DFT results

Task: estimate the r²SCAN result for the deformation-type (intrinsic) stacking fault on (111) in a random fcc Al$_{0.917}$Zn$_{0.083}$ alloy (no solute redistribution) (remark: rough).
Answer: expansion normal to the fault plane 0.06 angstrom

Q: What does transition-state theory on ωB97M-V//r2SCAN+rVV10 give for the reaction [I]* + Hf(NMe2)4 → NMe2* + [I]Hf(NMe2)3 (Hf(NMe2)4 = tetrakis(dimethylamido)hafnium) at a full inhibitor layer of iodoethane (bound by EtI → C2H5* + I*; 1.7 per nm²), less one molecule per cell, on amorphous HfO$_2$ with 6.7 OH/nm² (1.19 nm² surface unit cell, gas-phase pressure of 10 Pa) (remark: not checked against measurements; from a constrained structure, not a true saddle; one patch of a glass that a learned potential made; the constraint may raise the top; with estimated vibrations)?
A: The log10 of the rate constant from the adsorbed state in s⁻¹ at 250 °C is -0.2.

Task: estimate the transition-state theory on r2SCAN+rVV10 result for Mo(CO)6 adsorbed on a full inhibitor layer of 2,2,6,6-tetramethyl-3,5-heptanedione (enol) (bound by Hthd + NH2* → C11H19O2* + NH3; 1.7 per nm²) on amorphous Si$_3$N$_4$ surface with 4.3 NH$_2$ nm⁻² and 4.3 NH nm⁻² (lateral cell area: 1.16 nm²) (remark: not checked against measurements; one patch of a glass that a learned potential made; the slab has a lower form; with estimated vibrations).
Answer: log10 k$_{des}$ (k$_{des}$ in s⁻¹) for desorption of the intact molecule at 150 °C 12.7

Task: estimate the transition-state theory on optB88-vdW//r2SCAN+rVV10 result for the reaction O-H* + Ru(acac)3 → O-Ru(acac)2* + Hacac (Ru(acac)3 = tris(acetylacetonato)ruthenium) at a full inhibitor layer of (dimethylamino)trimethylsilane (bound by SiMe3(NMe2) + H* → SiC3H9* + C2H7N; 0.7 per nm²) on methylated amorphous SiO$_2$ with 2.8 Si-CH$_3$/nm² and 1.4 OH/nm² (model of SiOCH) (1.45 nm² surface unit cell, gas-phase pressure of 10 Pa) (remark: not checked against measurements; one patch of a glass that a learned potential made; the separated products may be too high; the slab may have a lower form; with estimated vibrations).
Answer: −k$_B$ d ln k$_{des}$/d(1/T) of the gaseous product at 250 °C 0.94 eV and log10(k$_{des}$/s⁻¹) of the gaseous product at 250 °C 8.9